Simulation summary

| compound | symmetry | system | theory | remark | result |
|---|---|---|---|---|---|
| anatase-phase TiO2 with 1 Ti replaced by W and 2 O replaced by N in a cell of 8 formula units | - | most favorable arrangement found, no external stress | r²SCAN+rVV10 | this method missed its lab check; these methods wrongly put other TiO2 phases below rutile | energy relative to the rutile phase -18.2 meV per formula unit |
| C2 on Si-precovered (16.1 nm⁻²), Si-terminated CoSi2(111) | - | A = 1.12 nm² | RPBE//rev-vdW-DF2 | the same calculation in rev-vdW-DF2 missed its lab check on clean surfaces | formation energy (against CH4(g) and H2(g)) 5.61 eV; change in adsorption energy from the clean surface (positive if weaker) 1.00 eV |
| amorphous phase of Si2N2O | - | one Ar atom, diffusion bottleneck of a single cell, ring with 5 Si, 4 N and 1 O, center 2.05 Å from the nearest atom of the guest-free host, shortest contact d(Ar–Si) = 2.43 Å | r²SCAN on r²SCAN+rVV10 geometries | not checked against measurements; a learned potential made the glass | barrier to permeation (highest point of the easiest path through the glass, relative to the free gas) 5.13 eV; barrier to diffusion (highest point of the easiest path through the glass, relative to the lowest site) 4.33 eV |
| CaSi | Cmcm | 0.2 at% Si above stoichiometry | RPBE + dilute-defect thermodynamics | the same calculation in r2SCAN missed its lab check on diffusion in compounds; a lower path may exist | effective activation energy at 300 °C of diffusion by the Si antisite-vacancy pair, formation plus migration (along c) 0.80 eV; effective activation energy at 300 °C of diffusion by the Si interstitial, formation plus migration (along c) 1.62 eV |
| substitutional Zn at the Si site 0.4 Å below the Sc-terminated ScSi(010) surface | - | axes c < a < b | RPBE on rescaled rev-vdW-DF2 geometries | the same calculation in rev-vdW-DF2 missed its lab check on pure metals | substitution energy (Zn taken from solid Zn, Si returned to solid Si) 0.72 eV |
| N on O's site in amorphous Ga-Zn oxide (Ga:Zn = 1:5) | - | at an O site originally bonded to Ga at 1.87 Å, Zn at 2.02 Å, Zn at 2.03 Å, Zn at 2.12 Å | DD-PBE0 | a learned potential made the glass; not checked against measurements, and a related check on crystals missed; a single hole may be bound too weakly; one site in one model | effective correlation energy U 0.29 eV |
| AlMe2Cl adsorbed on GaAs(110), with one OH on each top Ga and one H on each top As | - | non-dissociative adsorption, θ = 0.74 nm⁻² | ωB97M-V//r²SCAN+rVV10 | not checked against measurements; the surface is metastable, as it has a lower form; at best metastable, as a reacted form is lower in r2SCAN+rVV10 | adsorption energy (against half a free [AlMe2Cl]2 molecule) -1.24 eV |
| isolated slab with 6 metal-atom layers built from bulk P21/c ZrO2 in the (010) orientation | - | 2 O removed per 27 Å² of each surface, with 2 F added in place of each | one-shot HSE06 on r²SCAN+rVV10 orbitals and geometries | not checked against measurements; the k-mesh can miss a band edge | electron affinity (from the bulk band edge, mean of both faces) 4.46 eV |
| interstitial B at the (101)[010] symmetric tilt grain boundary in θ-CuAl2 | - | Γ = 1/0.92 atoms/nm² | DFT (PBEsol) | not checked against measurements; a lower structure of the clean boundary exists | Rice-Wang change in the work of separation per solute atom (negative if embrittling) (solute left where the cleavage finds it) 0.09 eV |
| GaP | - | Zn_Ga–H_i pair, charge 0, C3v symmetry, local vibrational mode: the 4th highest of 4, mostly of atoms other than the defect's H, in a phonon gap | DFT (r2SCAN) | - | share of the mode's kinetic energy (on a P 1.41 Å from the defect's H) 0.68; share of the mode's kinetic energy (on a nearby Ga, the higher in share of 2 such) 0.07; share of the mode's kinetic energy (on a nearby Ga, the lower in share of 2 such) 0.05; share of the mode's kinetic energy (on a Zn 1.87 Å from the defect's H) 0.03 |
| beta-N4Si3 | P63/m | Au_Si, q = -3, Au displaced from the lattice site after relaxation | hybrid DFT (HSE06) | - | distance from Au to N (the nearest N among the neighbors of Au and of its starting site) 2.01 Å; stretching force constant between Au and N (the nearest N among the neighbors of Au and of its starting site) 15.8 eV/Å²; distance from Au to N (the 2nd nearest N among the neighbors of Au and of its starting site) 2.05 Å; stretching force constant between Au and N (the 2nd nearest N among the neighbors of Au and of its starting site) 13.6 eV/Å²; distance from Au to N (the 3rd nearest N among the neighbors of Au and of its starting site) 2.24 Å; stretching force constant between Au and N (the 3rd nearest N among the neighbors of Au and of its starting site) 5.4 eV/Å² |
| gaseous POI | - | name: iodooxophosphorus | ωB97M-V//ωB97X-D3(BJ) | - | ground-state spin multiplicity 1 |